Q: What does PBEsol give for La3O8 (No. 162)?
A: The formation enthalpy is -1.4 eV atom⁻¹.

Task: estimate the LDA result for Pt4Sn (Imma).
Answer: DOS near E_F (about ±0.2 eV) 0.625 states/eV per atom

Q: What does r²SCAN give for a neutral missing aluminum atom (next to 6 Al and 6 Ta) in TaCrAlC (No. 187) (32 atoms/cell)?
A: The DOS near E_F (about ±0.4 eV) is 0.443 states/eV per atom, the spin polarisation of the electronic states near the Fermi level is 17.19 % and the largest single-site spin moment (m_max) is 1.991 Bohr magnetons.

Q: What does r²SCAN give for the (11-20) face of ZnHfN2 (No. 166) (8.3 Å thick film)?
A: The calculated minimum direct band gap is 1.657 eV.

Q: What does HSE06 give for the (001) face of Ba5Sb4 (No. 64) (9.0 Å thick film)?
A: The calculated energy gap is 1.5 eV.

Task: estimate the PBEsol result for a neutral missing gold atom (10-fold site) in Au5AgSb (No. 123) (relative to the pure elements, supercell of 28 atoms).
Answer: E_form 0.5 eV

Q: What does PET-OMat-S (machine-learned potential) give for Y3Pt2PdIn2Sn (No. 38)?
A: The G_VRH is 44.14 GPa, the polycrystalline Young's modulus (Hill) is 114.4 GPa, the VRH Poisson's ratio is 0.296, the longitudinal sound speed in the polycrystalline material is 4.039 km/s, the shear sound speed (polycrystalline) is 2.172 km/s and the Debye temperature from elastic constants is 258.0 K.

Task: estimate the PBEsol result for V8Al3Ga (No. 71).
Answer: V/N 14 Å³ per atom

Q: What does PBEsol give for Cr substituting for Nb (site 2 of 2) in Nb2C (Pnma) (1 in 16)?
A: The DOS near E_F (about ±0.4 eV) is 0.474 states/eV per atom.

Q: What does HSE06 give for the (110) face of TiVO4 (No. 51) (4.0 Å thick film) (remark: doubtful)?
A: The calculated energy gap is 0.8 eV.

Q: What does PET-OMAD-S (machine-learned potential) give for an yttrium substitutional on strontium in Sr4SbAs (No. 123) (1/16 substitution)?
A: The substitution energy is 0.6 eV.

Task: estimate the r²SCAN+SOC result for a neutral Ag vacancy (next to 6 Al and 3 Zr) in ZrAgAl (P31m) (27-atom cell).
Answer: DOS near E_F (about ±0.4 eV) 0.534 states/eV per atom